Simulation summary

Substitutional Ca on the Al site neighboring a Cu interstitial in sapphire (Al$_2$O$_3$) (charge +2, spin 1, about C1 symmetry, nucleus: O with 1 Cu at 1.87 Å, 3 Al at 1.88 to 2.10 Å and 1 Ca at 2.33 Å, 1.87 Å from the atom with the most spin) was studied in r²SCAN on HSE06 geometries (remark: in a test radical the isotropic part was over 25% off the all-electron value), where its isotropic hyperfine interaction with the oxygen-17 nucleus equals -22.2 MHz and its anisotropic ¹⁷O hyperfine coupling constant b (A∥ = a + 2b) equals -17.7 MHz.
Substitutional Nb on the Hf site neighboring a N interstitial in monoclinic HfO$_2$ (charge +1, spin 1/2, about C1 symmetry, nucleus: O with 4 Hf at 2.13 to 2.29 Å, 2.79 Å from the atom with the most spin) was studied in DD-PBE0 on HSE06 geometries (remark: this charge is never the stable one), where its isotropic hyperfine interaction with the oxygen-17 nucleus equals -5.56 MHz, its anisotropic ¹⁷O hyperfine coupling constant b (A∥ = a + 2b) equals -2.20 MHz, its ¹⁷O NQCC equals -0.80 MHz and its Voronoi atomic spin population ρ equals 0.012 electrons.
Vanadium (V, which isn't a vacancy) on Zr's site in monoclinic ZrO2 (space group P21/c) (charge 0, spin 1/2, about C1 symmetry, nucleus: O with 3 Zr at 2.07 to 2.17 Å, 2.69 Å from the atom with the most spin) was studied in r²SCAN on HSE06 geometries (remark: in a test radical the isotropic part was over 25% off the all-electron value), where its isotropic hyperfine interaction with the oxygen-17 nucleus equals -5.68 MHz and its anisotropic ¹⁷O hyperfine coupling constant b (A∥ = a + 2b) equals -1.30 MHz.
Within HSE06, substitutional W on the Hf site in hafnium zirconium oxide HfZrO$_4$ (space group Pc) (polar orthorhombic phase, Hf and Zr in alternate (001) planes, charge -1, spin 3/2, about C1 symmetry, nucleus: O with 2 Zr at 2.11 to 2.24 Å, 1 W at 2.21 Å and 1 Hf at 2.24 Å, 2.21 Å from the atom with the most spin) is found to have an isotropic hyperfine interaction with the oxygen-17 nucleus of -3.88 MHz, an anisotropic ¹⁷O hyperfine coupling constant b (A∥ = a + 2b) of 1.43 MHz, a ¹⁷O NQCC of -1.78 MHz, a η of 0.42, a Voronoi atomic spin population ρ of 0.072 electrons and a spin-up minus spin-down s occupation in the atom's PAW sphere of 0.001 electrons.